First-principles data

With DFT (LDA), we obtain for tetragonal KAlGeO$_{4}$ (space group I$\bar{4}$) an energy of formation of -2.6 eV per atom.
With DFT-PBEsol, we obtain for orthorhombic Ru$_{2}$ZrN (space group Cmmm) an energy of formation of -0.3 eV per atom.
In the lab, MgSO4 (phase not stated) shows a formation enthalpy of -1278 kJ/mol (298 K). With DFT-PBEsol, we obtain for tetragonal MgSO$_{4}$ (space group I4$_{1}$/amd) an energy of formation of -2.0 eV per atom.
Calculations on tetragonal Zr$_{2}$Au (space group I4/mcm) with DFT-r2SCAN yield an energy of formation of -0.4 eV per atom.